Simulation summary

the study of doping limits (r2SCAN+rVV10, against HSE06's band edges) gives HgIn4As4Se (R3m) an n-type Fermi-level pinning position below the conduction band edge of -0.64 eV, a p-type doping limit relative to the valence band maximum of 0.71 eV and a lower of the n-type and p-type doping limits of -0.64 eV. the study of doping limits (r2SCAN, against HSE06's band edges) predicts that tetragonal Cd2SnGeP4 (I-4, No. 82) has an n-type Fermi-level pinning position below the conduction band edge of -0.15 eV and a p-type doping limit relative to the valence band maximum of 0.17 eV.